{"compound": "TiBr4 + Si2Cl6 → Ti(SiCl3)Br3 + SiBrCl3 (silylation, gas phase)", "method": "transition-state theory with Eckart tunneling on ωB97M-V//ωB97X-D3(BJ)", "remark": "not checked against measurements", "log10 k_HPL at 100 °C (k in cm³/molecule/s)": -47.4, "log10 k_HPL at 200 °C (k in cm³/molecule/s)": -40.7, "log10 k_HPL at 300 °C (k in cm³/molecule/s)": -36.2, "log10 k_HPL at 400 °C (k in cm³/molecule/s)": -33.1}